DFT results

- L10 IrTa, neutral V_Ta, supercell size: 32 atoms, chemical potential limit: Ta-rich: vdW-DF-cx (remark: doubtful: it includes the strain energy of another functional's geometry) defect formation energy 3.29 eV